| Compound | Space group | Case | Functional | Remark | Mean density of states in a window of roughly ±0.4 eV centred on EF [states/eV per atom] |
|---|---|---|---|---|---|
| intermetallic Y8CoAg2 | C2/m | - | GGA-PBEsol | - | 0.981 |
| La5Sb3Br | P63/mcm | neutral point defect Va_Br, calculated in a cell of 36 atoms | optB88-vdW | - | 0.785 |
| Ca2ZrPd9 | P4/mmm | neutral Zr interstitial, 24-atom cell | TM | doubtful: the cell, or its vacuum, may be too small for this result | 0.440 |
| Mg2RhAu | P4/mmm | Zn substituting for Au, 1 in 8 | SG4 | - | 0.309 |